Computed values

monoclinic Y2WO6 (P2/c), W 4f core level, reference: tungsten, in space group 229 / r2SCAN meta-GGA / binding energy from the valence band top: 33.04 eV / binding energy shift: 1.64 eV / initial state part of the shift: 0.14 eV / screening part of the shift: 1.50 eV
Ag3PO4 (P-43n), Ag 3d5/2 core level / HSE06 hybrid DFT / binding energy from the valence band top: 364.52 eV
BaPdCr2O8 (P-3), O 1s core level, reference: IrO2, in space group 136 / r2SCAN meta-GGA / binding energy from the valence band top: 529.15 eV / binding energy shift: -0.85 eV / initial state part of the shift: -1.56 eV / screening part of the shift: 0.71 eV
ilmenite-type ZnTiO3, Zn 2p3/2 core level / HSE06 hybrid DFT / binding energy from the valence band top: 1015.90 eV
AgTa(PO4)2 (C2/m), Ag 3d core level, reference: silver, in space group 225 / r2SCAN meta-GGA / binding energy from the valence band top: 366.99 eV / binding energy shift: -1.31 eV / initial state part of the shift: -3.55 eV / screening part of the shift: 2.24 eV
tetragonal Ag2ZnSnS4 (I-42m), Ag 3d core level, reference: silver, in space group 225 / r2SCAN meta-GGA / binding energy from the valence band top: 367.41 eV / binding energy shift: -0.89 eV / initial state part of the shift: -1.80 eV / screening part of the shift: 0.91 eV
double perovskite Ca2TiSiO6, Ca 2p3/2 core level / HSE06 hybrid DFT / binding energy from the valence band top: 343.90 eV
Cu2CdSiS4 (Pmn21), Cd 3d5/2 core level / HSE06 hybrid DFT / binding energy from the valence band top: 402.44 eV
rhombohedral Ge4TeSe3 (R3m), Te 3d core level, reference: NiTe2, in space group 164 / r2SCAN meta-GGA / binding energy from the valence band top: 572.76 eV / binding energy shift: 0.14 eV / initial state part of the shift: -0.29 eV / screening part of the shift: 0.43 eV
cubic ZrOS, Zr 3d core level, reference: zirconium, in space group 194 / r2SCAN meta-GGA / binding energy from the valence band top: 180.29 eV / binding energy shift: 1.49 eV / initial state part of the shift: 0.09 eV / screening part of the shift: 1.40 eV
tetragonal Sr3SiO5 (P4/ncc), O 1s core level, reference: IrO2, in space group 136 / r2SCAN meta-GGA / binding energy from the valence band top: 528.81 eV / binding energy shift: -1.19 eV / initial state part of the shift: -3.38 eV / screening part of the shift: 2.19 eV
montroydite (HgO) (Pnma), Hg 4f core level, reference: mercury, in space group 166 / r2SCAN meta-GGA / binding energy from the valence band top: 99.07 eV / binding energy shift: -0.83 eV / initial state part of the shift: -1.74 eV / screening part of the shift: 0.91 eV
K2NiF4-type Ca2GeO4, Ge 3d core level, reference: germanium, in space group 227 / r2SCAN meta-GGA / binding energy from the valence band top: 28.87 eV / binding energy shift: -0.49 eV / initial state part of the shift: -1.39 eV / screening part of the shift: 0.90 eV
monoclinic InGa7N8 (Cm), In 3d core level, reference: indium, in space group 139 / r2SCAN meta-GGA / binding energy from the valence band top: 442.91 eV / binding energy shift: -0.99 eV / initial state part of the shift: -2.21 eV / screening part of the shift: 1.22 eV
cubic In3GaP4 (P-43m), In 3d5/2 core level / HSE06 hybrid DFT / binding energy from the valence band top: 441.09 eV
Cu3VSe4 (P-43m), V 2p core level, reference: vanadium, in space group 229 / r2SCAN meta-GGA / binding energy from the valence band top: 513.71 eV / binding energy shift: 1.61 eV / initial state part of the shift: 1.12 eV / screening part of the shift: 0.50 eV
chalcopyrite-type CuPN2, Cu 2p3/2 core level / HSE06 hybrid DFT / binding energy from the valence band top: 928.95 eV
orthorhombic K2TiO3 (Cmcm), Ti 2p3/2 core level / HSE06 hybrid DFT / binding energy from the valence band top: 454.52 eV
chalcopyrite CdSiAs2, As 3d core level, reference: arsenic, in space group 166 / r2SCAN meta-GGA / binding energy from the valence band top: 40.42 eV / binding energy shift: -1.28 eV / initial state part of the shift: -1.58 eV / screening part of the shift: 0.30 eV
monoclinic Ag2In2SeS3 (C2), In 3d5/2 core level / HSE06 hybrid DFT / binding energy from the valence band top: 441.45 eV
tetragonal BaZrO3 (I4/mcm), Ba 3d core level, reference: barium, in space group 229 / r2SCAN meta-GGA / binding energy from the valence band top: 778.11 eV / binding energy shift: -2.39 eV / initial state part of the shift: -4.21 eV / screening part of the shift: 1.82 eV
C4H6F4Li2N2O11S4 (P-1), O 1s core level, reference: IrO2, in space group 136 / r2SCAN meta-GGA / binding energy from the valence band top: 530.48 eV / binding energy shift: 0.48 eV / initial state part of the shift: -2.81 eV / screening part of the shift: 3.29 eV
cubic InAl3P4 (P-43m), In 3d core level, reference: indium, in space group 139 / r2SCAN meta-GGA / binding energy from the valence band top: 443.44 eV / binding energy shift: -0.46 eV / initial state part of the shift: -1.13 eV / screening part of the shift: 0.66 eV
BiMnVO5 (P-1), O 1s core level, reference: IrO2, in space group 136 / r2SCAN meta-GGA / binding energy from the valence band top: 529.59 eV / binding energy shift: -0.41 eV / initial state part of the shift: -1.40 eV / screening part of the shift: 1.00 eV
monoclinic BaBiO3 (C2/m), Ba 3d core level, reference: barium, in space group 229 / r2SCAN meta-GGA / binding energy from the valence band top: 779.28 eV / binding energy shift: -1.22 eV / initial state part of the shift: -2.82 eV / screening part of the shift: 1.60 eV
gamma-GaSe (R3m), Ga 2p core level, reference: gallium, in space group 64 / r2SCAN meta-GGA / binding energy from the valence band top: 1117.18 eV / binding energy shift: 0.78 eV / initial state part of the shift: -0.08 eV / screening part of the shift: 0.86 eV
tetragonal Ba3SrTi4O12 (I4mm), O 1s core level / HSE06 hybrid DFT / binding energy from the valence band top: 526.39 eV
SrMnGe (P4/nmm), Mn 2p core level, reference: ferromagnetic MnP, in space group 62 / r2SCAN meta-GGA / binding energy from the valence band top: 639.18 eV / binding energy shift: 0.48 eV / initial state part of the shift: -0.10 eV / screening part of the shift: 0.57 eV
fersmite (CaNb2O6), Ca 2p core level, reference: calcium, in space group 225 / r2SCAN meta-GGA / binding energy from the valence band top: 343.52 eV / binding energy shift: -2.68 eV / initial state part of the shift: -5.32 eV / screening part of the shift: 2.64 eV
GaN, Ga 2p core level, reference: gallium, in space group 64 / r2SCAN meta-GGA / binding energy from the valence band top: 1115.64 eV / binding energy shift: -0.76 eV / initial state part of the shift: -2.25 eV / screening part of the shift: 1.49 eV
cubic Ga4AsP3 (P-43m), As 3d5/2 core level / HSE06 hybrid DFT / binding energy from the valence band top: 39.85 eV
ZnTe (P6422), Te 3d core level, reference: NiTe2, in space group 164 / r2SCAN meta-GGA / binding energy from the valence band top: 572.48 eV / binding energy shift: -0.14 eV / initial state part of the shift: -0.96 eV / screening part of the shift: 0.81 eV